HSE06 hybrid DFT run on SiO2 on Si0.75Ge0.25(001) strained to Si, Si dangling bond (backed by two Si and one Ge, a model of the Pb1 centre) near the interface, 1.0 Å into the Si0.75Ge0.25 from interface 1 (remark: one site in one model; one charge is only metastable; this method failed its lab check on Si and SiC) finished: thermodynamic charge-state transition energy (+1/0) from the valence band top of Si₀.₇₅Ge₀.₂₅ = -0.12 eV
HISS run on Si dangling bond bonded to two Si atoms and one Ge atom near the interface of a HfO₂/SiO₂ gate stack on strained Si₀.₇₅Ge₀.₂₅(001), Si₀.₇₅Ge₀.₂₅ at the in-plane lattice constant of Si, depth 0.5 Å in Si₀.₇₅Ge₀.₂₅ from interface 1, upper Si₀.₇₅Ge₀.₂₅(001)/SiO₂ interface (remark: one site in one model; the same calculation in HSE06 failed its lab check on Si and SiC) finished: thermodynamic charge-state transition energy (0/-1) from the valence band top of Si₀.₇₅Ge₀.₂₅ = 0.90 eV
HSE06 hybrid DFT run on N on Si's site near the interface of pseudomorphic Si0.75Ge0.25 on Si(001), z = 3.7 Å into Si, with z = 0 at interface 1 (remark: one site in one model; this method missed its lab check) finished: thermodynamic charge-state transition energy (+1/0) from the valence band top of Si₀.₇₅Ge₀.₂₅ = 0.17 eV, thermodynamic charge-state transition energy (0/-1) from the valence band top of Si₀.₇₅Ge₀.₂₅ = 0.62 eV